Simulation summary

We ran transition-state theory on rev-vdW-DF2//r2SCAN+rVV10 on the reaction Si-H* + B2H6 → Si-B2H5* + H2 (ligand exchange on a hydrogen-ended surface) on Si(100)-2×1 with both atoms of every dimer capped by a single H (1.18 nm² cell) (remark: not checked against measurements; other bonds change too) and found that its log10 r (r in s⁻¹ per free site), from the gas phase at 1 Torr and 100 °C is -12.4, its log10 r (r in s⁻¹ per free site), from the gas phase at 1 Torr and 200 °C is -9.2, its log10 r (r in s⁻¹ per free site), from the gas phase at 1 Torr and 300 °C is -7.1, its log10 r (r in s⁻¹ per free site), from the gas phase at 1 Torr and 400 °C is -5.5, its log k (base 10, s⁻¹) referenced to the adsorbed state, T = 100 °C is -4.5 and its log k (base 10, s⁻¹) referenced to the adsorbed state, T = 200 °C is -1.0.